glassy InGaZnO4, reaction Zn-O + NH3 → Zn-NH2 + H-O of one molecule with one Zn-O bond, at one 1.95 Å bond picked for a low transition state and for a low product, with the attacked Zn bonded to 4 O, and the leaving O to 2 Zn, 1 Ga and 1 In at angles of 90°, 104° and 157° to the bond by PBE0-D3(BJ) on r2SCAN+rVV10 geometries (remark: barely checked against measurements; a learned potential made the glass; other bonds change too; probably about 0.2 eV too low, to judge by coupled cluster on molecules; the search is unsure in glasses with a metal; the attacked bond doesn't fully break; a higher saddle may lie on the way) -> ETS (vs. free gas + empty glass) 0.05 eV
amorphous indium-zinc oxide (1:1 In:Zn), O atom (bonded to 2 In and 1 Zn; to 3 In and 1 Zn without the defect; 3.65 Å from the defect) at interstitial H (charge +1; as a hydroxyl; nearest metals Zn at 2.5 Å, Zn at 2.6 Å, Zn at 2.6 Å, In at 2.6 Å and In at 2.8 Å) by HSE06 on r2SCAN geometries (remark: such values missed their lab check; a learned potential made the glass) -> ¹⁷O quadrupole coupling constant (C_Q) 5.57 MHz
amorphous gallium-zinc oxide (1:5 Ga:Zn), O atom (neighbours Ga at 1.83 Å (which has 4 O), Zn at 1.93 Å (4 O), Zn at 2.03 Å (4 O), Zn at 2.06 Å (3 O); 2.45 Å from the defect) at an O vacancy holding one H (charge +1; as H on metal; the missing O was bonded to 1 Ga and 2 Zn; nearest metals Zn at 1.7 Å, Zn at 1.9 Å, Ga at 2.4 Å, Zn at 2.8 Å and Zn at 2.8 Å) by LAK on r2SCAN geometries (remark: such values missed their lab check; a learned potential made the glass) -> ¹⁷O quadrupole coupling constant (C_Q) -2.80 MHz, quadrupolar asymmetry 0.17
the aqueous cleavage of the Si-C bond of Si(OH)F2-CH2SiH3 (a cluster model of SiC or SiCO) by two HF, 3 further explicit waters, etchant at 1 mol/L, its parts already together, an alternative to the lowest path found, associative path by PBE0-D3(BJ)/SMD//B3LYP-D4 (remark: this method missed its lab check) -> Gibbs free energy barrier at 25 °C (largest rise from the reactants or any preceding minimum) 144.7 kJ/mol
interstitial Au in a-SiN:H with 20 at.% H, charge -1, mean over cells' lowest sites by r²SCAN (remark: the glass is a bond-switching model) -> Bader partial charge of gold -0.30 e, M_tot 0.0 μB
surface reaction AlCl_ad → Al_ad + Cl_ad on the Al termination of Ni2Al3(10-11) by harmonic transition-state theory on r2SCAN+rVV10//rev-vdW-DF2 (remark: the same calculation in rev-vdW-DF2 missed its lab check on barriers; the saddle has no imaginary mode on a rigid slab) -> log10 k_fwd (s⁻¹) at 200 °C 6.9, log10 k_fwd (s⁻¹) at 300 °C 7.9, log10 k_fwd (s⁻¹) at 400 °C 8.6, log10 of the reverse rate constant in s⁻¹ at 300 °C, per site at unit coverages 5.3, log10 of the reaction probability per incident gas molecule at 300 °C 0.0
gaseous Cu(thd)2, name: bis(2,2,6,6-tetramethyl-3,5-heptanedionato)copper by PBE0-D3(BJ)//ωB97X-D3(BJ) (remark: not checked against measurements; a ground state's spin is unsure) -> adiabatic ionization potential 7.47 eV
NbSi2 (niobium disilicide) [#180], vacancy-assisted zinc migration, on Si's site, paired with a vacancy of Si, rich limits set by the pure elements or spontaneous vacancies, ignoring other compounds by RPBE on r2SCAN geometries (remark: the same calculation in r2SCAN missed its lab check; diffusion in real samples may be far faster) -> diffusion activation energy at the equilibrium vacancy concentration under Nb-rich conditions 2.26 eV, diffusion activation energy at the equilibrium vacancy concentration under Si-rich conditions 3.05 eV